Computed values

glassy Zr0.54Hf0.38Ba0.08O0.768N0.768 by r2SCAN+rVV10 (remark: a learned potential made the glass) → site-averaged Ba Born charge 2.93 e, site-averaged Hf Born charge 4.76 e, site-averaged N Born charge -3.37 e, site-averaged O Born charge -2.76 e, site-averaged Zr Born charge 4.90 e